[r²SCAN+D4] MgZn5S4Se2 [P3m1], pressure: 2 GPa: calculated lowest direct band-gap energy E_dir = 2.236 eV
[GW (G0W0 from r²SCAN)] LiN3 [R-3m]: calculated lowest direct band-gap energy E_dir = 7.841 eV
[r²SCAN0] Bi2CN2O2 [P-3m1], lattice parameters set to Y2CN2O2 values: calculated lowest direct band-gap energy E_dir = 4.327 eV
[DFT-HSE06] fergusonite LuTaO4 [C2/c], (001) in-plane biaxial strain of +1%, no out-of-plane cell relaxation: calculated lowest direct band-gap energy E_dir = 5.881 eV, direction-averaged hole mass m_h (harmonic mean) = 1.736 mₑ, E_strain = 2.511 meV atom⁻¹, mean in-plane normal stress in the tension-positive convention = 3.523 GPa
[sX-LDA] InAlTe2 [Cm]: calculated lowest direct band-gap energy E_dir = 0.775 eV
[DFT-HSE06] Pb5Se2S2Te [Immm]: calculated lowest direct band-gap energy E_dir = 0.669 eV
[evGW0@r²SCAN] AsS [C2/c]: calculated lowest direct band-gap energy E_dir = 2.580 eV
[DFT-PBEsol] Y3ScO6 [R3], -1.6% strain applied along the [0001] axis: calculated lowest direct band-gap energy E_dir = 4.464 eV
[DFT-PBEsol] MgAg2ZrSe4 [I-4], under biaxial strain of +2.4% in the (001) plane: calculated lowest direct band-gap energy E_dir = 1.921 eV
[HISS+SOC] Ge6H12N3OP [R3m]: calculated lowest direct band-gap energy E_dir = 4.356 eV
[LC-ωPBE] stillwellite-type PbBPO5: calculated lowest direct band-gap energy E_dir = 11.46 eV, median energy of optical transitions = 17.73 eV
[DFT-HSE06] SrAgSb [P-6m2]: calculated lowest direct band-gap energy E_dir = 0.805 eV
[DFT-PBEsol] BaPdO3 [P63mc], lattice parameters set to CaPdO3 values: calculated lowest direct band-gap energy E_dir = 1.684 eV
[DFT-PBEsol] HfSiO4 [Cmmm], lattice parameters set to TiSiO4 values: calculated lowest direct band-gap energy E_dir = 1.651 eV
[DD-PBE0] B2PAs [R3m], -1.2% biaxial strain in the (10-10) plane: calculated lowest direct band-gap energy E_dir = 3.469 eV
[PBE0] BaSr2CaS4 [Cmmm], under biaxial strain of -3% in the (001) plane: calculated lowest direct band-gap energy E_dir = 3.812 eV